According to PET-OMat-S (machine-learned potential), a neutral N vacancy defect (next to 6 Hf) in Hf3ScN4 (Pm-3m) (32-atom supercell, elemental reference states) has a formation energy of 3.7 eV.
At the DFT (PBEsol) level, a neutral Y vacancy defect in InScYN3 (P2/m) (24-atom supercell, elemental reference states) (remark: doubtful: the cell isn't fully relaxed) shows a formation energy of 9.1 eV.
At the DFT (PBEsol) level, a neutral Ni vacancy defect in ZrNiF6 (R-3) (32-atom supercell, elemental reference states) (remark: doubtful: two programs disagree under PBEsol) shows a formation energy of 5.5 eV.
At the r2SCAN+D3(BJ)-ATM level, a neutral Pt antisite on the Ru site (site 2 of 2) in Pt3Ru4 (I4/mmm) (supercell size: 35 atoms, chemical potential limit: Ru-rich) (remark: doubtful: it includes the strain energy of another functional's geometry) shows a formation energy of 0.0 eV.
According to DFT (PBEsol), a neutral Ti antisite on the Zr site (next to 1 Ge and 4 Si) in Ti2Zr2GeSi (P4mm) (24-atom supercell, elemental reference states) has a formation energy of 0.7 eV.
According to N12, a neutral Ag-on-In antisite (next to 3 Ag, 3 Au, 3 In and 2 Ni) in NiAuAgIn2 (P3m1) (30-atom cell, from the pure elements) (remark: doubtful: it includes the strain energy of another functional's geometry) has a formation energy of 0.5 eV.
At the DFT (PBEsol) level, a neutral Cu vacancy in PdCuGaO4 (Imma) (28-atom cell, from the pure elements) shows a formation energy of 1.4 eV.
According to DFT (r2SCAN), a neutral O vacancy (site 1 of 4) in SnGeSi2O8 (P2) (24-atom cell, from the pure elements) has a formation energy of 5.0 eV.
At the DFT (PBEsol) level, a neutral Pt antisite on the Nb site in AlPtNb6 (Pm-3) (32-atom supercell, elemental reference states) shows a formation energy of -1.0 eV.
At the hybrid DFT (HSE06) level, a neutral Te vacancy (site 1 of 2) in Sc8Si3Te4Se (R-3m) (32-atom cell, from the pure elements) (remark: doubtful: it includes the strain energy of another functional's geometry) shows a formation energy of 3.8 eV.
At the DFT (r2SCAN) level, neutral interstitial H in PbSr3Te4 (Pmmm) (32-atom supercell, elemental reference states) shows a formation energy of 1.8 eV.
At the PET-OMat-S (machine-learned potential) level, a neutral Al vacancy defect in L12 Al3Sc (Pm-3m) (supercell size: 32 atoms, chemical potential limit: Sc-rich) shows a formation energy of 0.8 eV.
According to MACE-MPA-0+D3(BJ) (machine-learned potential), a neutral Ge vacancy defect (site 2 of 2) in Co2GeSi (R3) (32-atom supercell, elemental reference states) has a formation energy of 1.6 eV.
At the r2SCAN+D3(BJ) level, a neutral Li interstitial in VB2F8 (C2/m) (33-atom cell, from the pure elements) (remark: doubtful) shows a formation energy of -0.3 eV.
At the vdW-DF2 level, a neutral O vacancy (6-fold site) in Sr2MgRhO6 (I4/m) (30-atom cell, from the pure elements) (remark: not the ground state; doubtful: it includes the strain energy of another functional's geometry) shows a formation energy of 1.7 eV.
At the DFT (PBEsol) level, a neutral Mg antisite on the Zn site in ZnCd2Mg2Te5 (Cm) (40-atom supercell, elemental reference states) shows a formation energy of -1.0 eV.